Q: What does ωB97M-V//r2SCAN+rVV10 give for Co(CO)3(NO) adsorbed on the amorphous HfO2 surface carrying 6.7 OH per square nanometre (coverage 0.84 per nm², intact) (remark: not checked against measurements; one small patch, and a learned potential made the glass)?
A: The adsorption energy (negative if bound) is -0.70 eV.

Task: estimate the GGA-PBEsol result for the Al impurity on the (0001) surface of ruthenium metal (P63/mmc) (unreconstructed, with the B step (close-packed, with a triangular microfacet), on the vicinal (01-19) surface with terraces 10.5 Å wide on average, between A and B steps in turn, one Al per 8.1 Å of step, with Al in place of a step-edge Ru atom).
Answer: height above the unrelaxed step edge -0.03 Å, offset from the unrelaxed step edge towards the lower terrace -0.07 Å and shortest Al-Ru distance 2.62 Å

Q: What does rev-vdW-DF2 give for an ordered monolayer of the carboxylic acid C19H38O2 (R-COOH → RCOO* + ½ H2, R = octadecyl) on bare Ta(110) (3.72 molecules per nm², 2 per cell) (remark: this kind of calculation missed its lab check; a carboxylate has bent over, and binds through its carbon too)?
A: The monolayer thickness (from the uncoated surface's top atom to the molecules', not counting H) is 17.3 Å.

Task: estimate the transition-state theory on rev-vdW-DF2//r2SCAN+rVV10 result for the reaction GaCl3(g) → GaCl2* + Cl* (dissociative adsorption; GaCl2 goes to the Ga atom and Cl to the N atom) at two bonded surface atoms (bare Ga and bare N) on GaN(11-20) surface without adsorbates (1.14 nm² cell) (remark: r2SCAN+rVV10 missed its lab check on barriers; a lower path may exist; its electronic state is in doubt).
Answer: log10 of the rate of crossing the barrier in s⁻¹ (from the gas at 1 Torr, per free site, 900 °C) 0.4, log10 of the rate of crossing the barrier in s⁻¹ (from the gas at 1 Torr, per free site, 1100 °C) 0.6, log10 of the rate constant of crossing the barrier in s⁻¹ (from the adsorbed state, 700 °C) -1.5, log10 of the rate constant of crossing the barrier in s⁻¹ (from the adsorbed state, 900 °C) 1.1 and log10 of the rate constant of crossing the barrier in s⁻¹ (from the adsorbed state, 1100 °C) 2.9